At the LDA level, the R8 elemental silicon(11-20) surface (space group R-3, rhombohedral) (7.0 Å film, hydrogen-capped) shows a conduction band minimum below the vacuum level of 3.7 eV. At the HSE06@PBE level, an atomically thin sheet of ordered W0.5Mo0.5S0.5Se1.5 (space group Pmn2_1, orthorhombic) (3 layers) (remark: doubtful) shows a conduction band minimum below the vacuum level of 3.3 eV.